Calculated properties

Calculations on zirconium niobium molybdenum nitride (ZrNb₃Mo₂N₆) (No. 156) with PET-OMAD-S (machine-learned potential) (remark: without LO-TO splitting) yield a highest phonon wavenumber at q = 0 (without LO–TO splitting) of 720 cm^-1.